compound	space group	case	theory	remark	ΔE_sub [eV]
Hf3ZrS3Se5	P1	I substituting for Se (site 1 of 5), 1 in 10	rev-vdW-DF2	-	0.2
Ag3 Te4 V1	Pmn2₁, No. 31	Br_Te defect (site 3 of 3), 1 of 16 replaced	r²SCAN	-	-1.0
chromium diarsenide (CrAs₂)	Pnn2, No. 34	Se_As defect, 1 of 24 replaced	PET-OMat-S (machine-learned potential)	-	-0.3
Ir7Al	Fm-3m	Zn substituting for Al, 1 in 4	LDA	doubtful: it includes the strain energy of another functional's geometry	1.6
Ba3 O8 Ta2	R3̄m, No. 166	Zr_Ta defect, 1 of 4 replaced	r²SCAN	doubtful	2.8
BaHgSnS4	Ama2	K substituting for Ba, 1 in 4	r²SCAN+SOC	-	3.8
Ca1 In5 Pd1	P4/mmm, No. 123	Sn_In defect (11-fold site), 1 of 20 replaced	PBEsol	-	0.1
In1 Se3 Y1	R3m, No. 160	I_Se defect (next to 1 In), 1 of 21 replaced	r²SCAN+rVV10+SOC	doubtful: it includes the strain energy of another functional's geometry	0.3
A15 niobium-three-tin	Pm3̄n, No. 223	Au_Nb defect, 1 of 24 replaced	r²SCAN-L	doubtful: it includes the strain energy of another functional's geometry	0.1
Mo1 N8 Ta2 W5	P1, No. 1	Cl_N defect (site 8 of 8), 1 of 16 replaced	SevenNet-0 (machine-learned potential)	-	4.0
V6GeSb	Pm-3	Zn substituting for Ge, 1 in 4	r²SCAN	-	1.9
Ge2 Si1 Ti6	P31m, No. 157	As_Si defect, 1 of 6 replaced	PBEsol	-	-0.6